Compound; Space group; Theory; Result
Sn2TlKCl6; C2/c; r2SCAN+rVV10; "occupation n_3p per K atom 6.0; mean energy of the filled potassium 3p states measured from the valence band edge -12.22 eV; occupation n_6s per Tl atom 2.0; mean energy of the filled thallium 6s states measured from the valence band edge -3.29 eV; occupation n_6p per Tl atom 0.8; occupation n_5s per Sn atom 1.9"
Sc3Ru2Cu; Cmmm; r²SCAN; "bare conduction-electron plasma energy E_p 4.37 eV; lowest of the three principal unscreened plasma energies 4.03 eV; position of the lowest plasmon resonance 12.04 eV; solar absorptance of an opaque sample 42 %; visible light transmittance of a 10 nm film 31 %; spectral extent of optical hyperbolicity 0.00 eV"